Ba2AsSbS6 (Fm-3m), fixed Ba2ScSbS6 cell by GGA-PBE -> calculated energy gap 0.00 eV
HfNb7N8 (Cmmm) by WC -> formation enthalpy -1.47 eV/atom
Li2AuIn (F-43m) by WC -> mean density of states in a window of roughly ±0.2 eV centred on E_F 0.302 states/eV per atom, average Fermi velocity 10.63 10⁵ m/s
GeTe (P63mc) by optB88-vdW -> energy relative to the rock-salt phase 142.1 meV/atom